First-principles data

According to MACE-MPA-0 (machine-learned potential), the Fe-Ni-Ga compound FeNiGa6 (space group Pmn21, #31) has a bulk modulus B_0 of 87 GPa.
At the SevenNet-l3i5 (machine-learned potential) level, strontium cerium gold germanide (Sr2CeAu6Ge6) (space group Fmmm, #69) shows a highest Γ-point phonon frequency of the simulation cell of 204.7 cm^-1 and a ΔE_mix vs. I4/mmm CeAu2Ge2 and I4/mmm SrAu2Ge2 of 0.779 meV/atom.
According to rev-vdW-DF2, cadmium mercury oxide (Cd2HgO3) (space group Cc, #9) has a mean atomic volume of 14.3 Å^3/atom.
According to GGA-PBEsol, the neutral point defect Pd_Zn (14-fold site) in Pd-Zn-Ga-Sn compound Pd4Zn2GaSn (space group P4/mmm, #123) (32-atom cell, μ_i = μ_i(pure element)) has a formation enthalpy of -0.40 eV.